Q: What does r2SCAN+rVV10 give for an isolated slab with 3 metal-atom layers built from bulk P21/c Hf₀.₅Zr₀.₅O₂ in the (1̄01) orientation (alternating Hf and Zr planes, bare surfaces) (remark: not checked against measurements; the film left that phase as it relaxed, and what it became depends on the search)?
A: The cation-plane spacing d(1–2), numbered from the outermost plane, mean of top and bottom is 1.675 Å.